Computed values

## amorphous SiO2 with 4.1 OH/nm², reaction [C2H5O]* + MoO2Cl2 → Cl* + [C2H5O]MoO2Cl at a full inhibitor layer of ethanol (bound by EtOH + OH* → C2H5O* + H2O; 3.4 per nm²), less one molecule per cell,, 1.45 nm² surface unit cell, gas-phase pressure of 10 Pa
transition-state theory on HSE06-D3(BJ)//r²SCAN+rVV10 results
remark: not checked against measurements; one patch of a glass that a learned potential made; the slab has a lower form; with estimated vibrations
lg(r_net / s⁻¹) per site, competing pathways excluded, T = 250 °C: -6.1
lg(r_net / s⁻¹) per site, competing pathways excluded, T = 400 °C: -4.8
lg(r_net / s⁻¹) per site, competing pathways excluded, T = 550 °C: -4.0

## clean Ru(0001), reaction TiCl4 → TiCl3* + Cl* at a full inhibitor layer of aniline (bound by aniline → C6H6N* + ½ H2; 1.9 per nm²), less one molecule per cell,, 1.57 nm² surface unit cell, gas-phase pressure of 10 Pa
transition-state theory on optB88-vdW//r²SCAN+rVV10 results
remark: not checked against measurements; from a constrained structure, not a true saddle; other bonds change too; the product can fall back, so it assumes a further step that takes 1 s; with estimated vibrations
lg(r_net / s⁻¹) per site, competing pathways excluded, T = 150 °C: 2.4
lg(r_net / s⁻¹) per site, competing pathways excluded, T = 250 °C: 2.1
lg(r_net / s⁻¹) per site, competing pathways excluded, T = 350 °C: 1.9